1. B3-type GaN with cation-site occupancies of 16.7% Be and 16.7% Zr, σ = 0, single SQS configuration, Ga32Be8Zr8N48: HSE06 on r2SCAN+rVV10 geometries (remark: this method missed its lab check) calculated bandgap energy (counting any defect levels) 3.42 eV
2. Li-Ga co-doped wurtzite ZnO with 25% Li and 25% Ga on the cation sites, σ = 0, single SQS configuration, Zn24Li12Ga12O48: HSE06 on r2SCAN+rVV10 geometries (remark: this method missed its lab check) calculated bandgap energy (counting any defect levels) 2.24 eV